Simulation summary

crystal	system	functional	remark	binding energy of the Mo 3d5/2 photoemission line (zero at the Fermi level, calibrated using one measured line) [eV]	Mo 3d5/2 binding energy shift relative to the substrate peak [eV]
bare Mo(110)	surface Mo atom (bonded to 10 Mo, and to 2 C of the adsorbate; 0.1 Å below the adsorbate-free surface's top heavy atom) beside intact adsorbed Cr(CO)6, coverage 0.89 per nm²	RPBE ΔSCF on r2SCAN+rVV10 geometries	its lab check passed, but had no case like this	227.48	-0.41